Computed values

1. H2* → 2 H* on I-precovered Ru(0001) (5.9 I/nm²), 1.02 nm² cell: RPBE//rev-vdW-DF2 (remark: not checked against measurements) reaction energy (each species adsorbed separately) -0.19 eV
2. reaction MoH2Cp2* → MoH2(cyclo[CCHCHCHCH])(Cp)* + H* on Mo(321): optB88-vdW//rev-vdW-DF2 (remark: this method puts whole depositions too far uphill) reaction energy (each species adsorbed separately) -1.28 eV